Simulation summary

DFT-LDA predicts that InSb [C2/m] has a density of states N(E) averaged over approximately EF ± 0.2 eV of 0.507 states/eV per atom and an average Fermi velocity of 11.65 10⁵ m/s.
GGA-PBEsol gives CaCoO2 [P4/mmm] a density of states N(E) averaged over approximately EF ± 0.2 eV of 0.746 states/eV per atom, an average Fermi velocity of 2.780 10⁵ m/s, a degree of spin polarisation around EF of -73.04 % and a highest spin moment of any atom of 1.525 μ_B.
PW91 predicts that a 2D sheet of ZrSnSe4 (on the lattice of ZrSnS4) has a density of states N(E) averaged over approximately EF ± 0.2 eV of 0.207 states/eV per atom.
AM05 predicts that Ge2Si [I4/mmm] has a density of states N(E) averaged over approximately EF ± 0.2 eV of 0.427 states/eV per atom, an average Fermi velocity of 12.14 10⁵ m/s and a structural energy difference relative to the C2/m form of 303.3 meV per atom.
rSCAN predicts that LiNbO3-type TiFeO3 has a density of states N(E) averaged over approximately EF ± 0.2 eV of 0.142 states/eV per atom, a degree of spin polarisation around EF of -100 % and a highest spin moment of any atom of 3.748 μ_B. Experiment gives TiFeO3 (ilmenite, R-3) an ordered moment of 4 μB (for Fe).
GGA-PBE gives CoNi2GeAl2 [P4mm] (+2.4% uniaxial strain along [110]) a density of states N(E) averaged over approximately EF ± 0.2 eV of 0.532 states/eV per atom, a degree of spin polarisation around EF of -12.40 %, a highest spin moment of any atom of 0.640 μ_B, an E_strain of 3.415 meV per atom and a uniaxial stress σ (positive in tension) of 3.613 GPa.
r²SCAN gives VW2CN2 [Amm2] a density of states N(E) averaged over approximately EF ± 0.2 eV of 0.339 states/eV per atom.
GGA-PBE predicts that BaYAg2O5 [P4/mmm] has a density of states N(E) averaged over approximately EF ± 0.2 eV of 0.378 states/eV per atom.
GGA-PBE gives Ca3In [Fm-3m] a density of states N(E) averaged over approximately EF ± 0.2 eV of 0.693 states/eV per atom and an average Fermi velocity of 4.062 10⁵ m/s.
AM05 predicts that MnPtGe [P6_3/mmc] has a density of states N(E) averaged over approximately EF ± 0.2 eV of 0.648 states/eV per atom, a degree of spin polarisation around EF of -28.86 % and a highest spin moment of any atom of 3.524 μ_B.
DFT-LDA gives V3S4Se2 [P-3m1] (+1% uniaxial strain along [11-20]) (remark: doubtful) a density of states N(E) averaged over approximately EF ± 0.2 eV of 0.776 states/eV per atom.
GGA-PBEsol gives TiPdGe [P-62m] a density of states N(E) averaged over approximately EF ± 0.2 eV of 0.508 states/eV per atom.